PBEsol predicts that Si: silicon with 1 B, 1 P and 1 H added, and 1 Si removed, in charge state +1, structure 6d7da7 has an energy relative to the initial configuration of -1.07 eV.

r²SCAN predicts that HfO2: monoclinic HfO2 with 2 Ti and 2 H added, and 2 Hf removed, structure 987b65 has an energy relative to the initial configuration of -1.58 eV.

PBEsol predicts that Al2O3: α-Al2O3 with 1 Hf added, and 1 Al and 2 O removed, in charge state +1, structure dc0a61 has an energy relative to the initial configuration of 0.18 eV.

PBEsol predicts that In2O3: In2O3 with 2 F and 1 H added, in charge state −1, structure 7700da has an energy relative to the initial configuration of -0.41 eV.

r²SCAN gives SiC: 4H-SiC with 2 C, 1 F and 1 N added, in charge state +1, structure f2a7f3 an energy relative to the initial configuration of -1.98 eV.

r²SCAN gives Ru: the Ru(0001) surface with 2 O and 1 H added, structure 2858a2 an energy relative to the initial configuration of -0.46 eV.

PBEsol gives SiO2: α-quartz with 1 Al and 1 H added, and 2 O and 1 Si removed, in charge state +2, structure 1b3ebe an energy relative to the initial configuration of -1.97 eV.

PBEsol gives GaN: GaN with 1 C and 1 Mg added, and 2 Ga and 1 N removed, in charge state −2, structure 29b63a an energy relative to the initial configuration of -1.13 eV.

PBEsol predicts that ZrO2: monoclinic ZrO2 with 2 H added, structure 0af70b has an energy relative to the initial configuration of -1.37 eV.

PBEsol gives AlN: AlN with 1 C and 2 O added, and 2 N removed, in charge state −2, structure 2636e6 an energy relative to the initial configuration of -0.59 eV.

r²SCAN gives MoS2: monolayer MoS2 with 1 H added and 3 Mo removed, structure 6d1972 an energy relative to the initial configuration of -2.87 eV.

PBEsol gives MoTe2: monolayer MoTe2 with 3 Mo added, structure 31c1c0 an energy relative to the initial configuration of -1.42 eV.